First-principles data

Ca3Nb2O8 (C2/m); HSE06; calculated energy gap: 5.6 eV
MgTaRh$_2$ intermetallic (#123), (1 1 0) slab, thickness t = 8.6 Å; HSE06; calculated energy gap: 0.0 eV
BaAg2GaSn (P4/nmm), Mg substituting for Sn, 12.5% Mg; PBEsol; density of states N(E) averaged over approximately E$_F$ ± 0.4 eV: 0.516 states/eV per atom
Ta$_2$Mo$_2$CN$_3$ (#156); r2SCAN; length of lattice vector a: 2.910 Å; lattice constant c: 11.53 Å
rubidium niobium chloride (RbNbCl$_6$) (#166), $\mathrm{I_{Cl}}$, substitution level 1/24; DD-r²SCANH; calculated widest DOS gap near the Fermi level E$_F$: 3.808 eV; calculated HOMO-LUMO gap: 3.808 eV
Hf$_3$Pt$_2$PdZnIn$_2$ (#38), (0 1 0) slab, thickness t = 19.3 Å; PBEsol; E$_{vac}$ − E$_F$: 4.4 eV
Hf3Zr2S6Te4 (Cm); rVV10; formation enthalpy: -1.3 eV per atom
hafnium niobium germanide (HfNb$_2$Ge), (001) slab, approximately 8 Å thick, indexed in the unit cell of the ordered structure; HSE06; density of states N(E) averaged over approximately E$_F$ ± 0.2 eV: 0.708 states/eV per atom
Cu$_3$Sn intermetallic (#221), (1 1 1) slab, thickness t = 6.6 Å; HSE06 (remark: doubtful); density of states N(E) averaged over approximately E$_F$ ± 0.2 eV: 0.256 states/eV per atom
strontium rhodium arsenide (SrRhAs) (#198); PBEsol; density of states N(E) averaged over approximately E$_F$ ± 0.4 eV: 0.326 states/eV per atom; G$_H$: 17.74 GPa; E$_{Hill}$: 49.68 GPa; single-crystal elastic constant C11: 93.40 GPa; single-crystal elastic constant C12: 78.05 GPa; single-crystal elastic constant C44: 30.73 GPa
δ-chromium, $\mathrm{Sc_{Cr}}$ (12-fold site), substitution level 1/32; r²SCAN+rVV10 (remark: doubtful: it includes the strain energy of another functional's geometry); substitution energy E$_{sub}$: 2.6 eV
BaCuSnSb (Cmcm), (100) surface, 11.8 Å film; r²SCAN+rVV10; density of states N(E) averaged over approximately E$_F$ ± 0.2 eV: 0.503 states/eV per atom